DFT results

r2SCAN+rVV10 predicts that the (111) surface of TaNbB in Cmcm has an E$_{vac}$ − E$_{F}$ of 4.58 eV.
DFT (r2SCAN) predicts that the (010) surface plane of Pd$_{2}$Zn in Pnma, no. 62 has an E$_{vac}$ − E$_{F}$ of 4.67 eV.
DFT (r2SCAN) predicts that the (20$\bar{1}$) surface plane of Al$_{3}$Au$_{2}$La in C2/m, no. 12 has an E$_{vac}$ − E$_{F}$ of 3.78 eV.
DFT (r2SCAN) gives the (10$\bar{1}$2) surface plane of GaN$_{2}$Ti$_{3}$ in P6$_{3}$/mmc, no. 194 an E$_{vac}$ − E$_{F}$ of 3.44 eV.
DFT (r2SCAN) predicts that the (201) surface plane of Hf$_{2}$N$_{3}$Y$_{2}$ in C2/m, no. 12 has an E$_{vac}$ − E$_{F}$ of 3.24 eV.
r2SCAN+rVV10 predicts that the (111) surface plane of A15 AuZr$_{3}$ has an E$_{vac}$ − E$_{F}$ of 3.50 eV.
DFT (r2SCAN) predicts that the (110) surface plane of B$_{2}$CoNb in Pnma, no. 62 has an E$_{vac}$ − E$_{F}$ of 4.32 eV.
DFT (r2SCAN) gives the (10-1) surface of La3Ge2Cl in C2/m an E$_{vac}$ − E$_{F}$ of 3.22 eV.
r2SCAN+rVV10 gives the (116) surface plane of Cd$_{3}$Pd$_{5}$ in I4/mmm, no. 139 an E$_{vac}$ − E$_{F}$ of 4.42 eV.
DFT (r2SCAN) predicts that the (101) surface of MnFeSi2 in P21 has an E$_{vac}$ − E$_{F}$ of 4.98 eV.
DFT (r2SCAN) gives the (100) surface plane of TiVW$_{2}$ in Immm, no. 71 an E$_{vac}$ − E$_{F}$ of 3.93 eV.
DFT (r2SCAN) gives the (101) surface plane of Be$_{2}$Mo$_{2}$Ta in P4/mbm, no. 127 an E$_{vac}$ − E$_{F}$ of 3.98 eV.
DFT (r2SCAN) predicts that the (30-31) surface of Fe3InGe2 in P6/mmm has an E$_{vac}$ − E$_{F}$ of 4.37 eV.
DFT (r2SCAN) gives the (012) surface plane of CoNbSi in Pnma, no. 62 (ISPIN = 1) an E$_{vac}$ − E$_{F}$ of 4.26 eV.
DFT (r2SCAN) predicts that the (113) surface plane of AlFe$_{6}$Ge in P4/mmm, no. 123 has an E$_{vac}$ − E$_{F}$ of 4.52 eV.
DFT (r2SCAN) gives the (110) surface plane of AuCu3-type Pd$_{3}$Y an E$_{vac}$ − E$_{F}$ of 4.02 eV.
DFT (r2SCAN) predicts that the (100) surface plane of Al$_{4}$LaY in F$\bar{4}$3m, no. 216 has an E$_{vac}$ − E$_{F}$ of 3.17 eV.
DFT (PBEsol) predicts that the (114) surface of Ca3Ni4Si4 in Immm (no spin) has an E$_{vac}$ − E$_{F}$ of 3.85 eV.
DFT (r2SCAN) gives the (2$\bar{1}$$\bar{1}$6) surface plane of Au$_{2}$BaSr$_{2}$ in R$\bar{3}$, no. 148 an E$_{vac}$ − E$_{F}$ of 2.52 eV.
r2SCAN+rVV10 gives the (010) surface plane of Pd$_{2}$PrSn$_{4}$ in Cmcm, no. 63 an E$_{vac}$ − E$_{F}$ of 4.38 eV.
r2SCAN+rVV10 predicts that the (110) surface plane of CaLa$_{2}$Sb$_{2}$ in I4/mmm, no. 139 has an E$_{vac}$ − E$_{F}$ of 3.28 eV.
r2SCAN+rVV10 predicts that the (11-20) surface of SrPt5 in P6/mmm has an E$_{vac}$ − E$_{F}$ of 4.50 eV.
DFT (r2SCAN) predicts that the (10$\bar{1}$2) surface plane of GaNV$_{2}$ in P6$_{3}$/mmc, no. 194 has an E$_{vac}$ − E$_{F}$ of 3.82 eV.
DFT (r2SCAN) gives the (010) surface plane of CrB-type GeY an E$_{vac}$ − E$_{F}$ of 2.48 eV.
r2SCAN+rVV10 predicts that the (02$\bar{2}$1) surface plane of In$_{2}$Te in P$\bar{3}$m1, no. 164 has an E$_{vac}$ − E$_{F}$ of 3.83 eV.
DFT (r2SCAN) gives the (112) surface plane of AuNbPd$_{6}$ in P4/mmm, no. 123 an E$_{vac}$ − E$_{F}$ of 4.94 eV.
DFT (r2SCAN) gives the (301) surface plane of alpha-CNb$_{2}$ in Pnma, no. 62 an E$_{vac}$ − E$_{F}$ of 4.22 eV.
DFT (r2SCAN) gives the (2$\bar{1}$$\bar{1}$6) surface plane of N$_{6}$Y$_{8}$Zr in R$\bar{3}$, no. 148 an E$_{vac}$ − E$_{F}$ of 2.48 eV.
r2SCAN+rVV10 gives the (0001) surface plane of S$_{2}$TeY$_{4}$ in R$\bar{3}$m, no. 166 an E$_{vac}$ − E$_{F}$ of 3.94 eV.
r2SCAN+rVV10 gives the (113) surface plane of Ta$_{5}$W$_{3}$ in P4/mmm, no. 123 an E$_{vac}$ − E$_{F}$ of 4.08 eV.
DFT (r2SCAN) gives the (10$\bar{1}$0) surface plane of C$_{2}$GaZr$_{3}$ in P6$_{3}$/mmc, no. 194 an E$_{vac}$ − E$_{F}$ of 3.39 eV.
r2SCAN+D4 gives the (0001) surface plane of I$_{2}$Sc$_{2}$Te in R$\bar{3}$m, no. 166 an E$_{vac}$ − E$_{F}$ of 3.64 eV.